Computed values

Calculations on Al1 La1 S1 Se1 (Pm, monoclinic) with HISS yield an elastic Debye temperature of 332.2 K. With GGA-PBEsol, we obtain for Ti3 W5 (Pm, monoclinic) an elastic Debye temperature of 298.5 K. Calculations on Co1 H6 Y1 (R-3m, rhombohedral) with GGA-PBEsol yield an elastic Debye temperature of 615.1 K. Calculations on Sc2SiS (R-3m) with GGA-PBEsol yield an elastic Debye temperature of 421.1 K.